[r2SCAN+U, Reuss's bound at 300 K] rutile NiF2 (P42/mnm): Reuss bulk modulus at 300 K by r2SCAN+U = 118.8 GPa; vs experiment: bulk modulus = 120.7 GPa (adiabatic)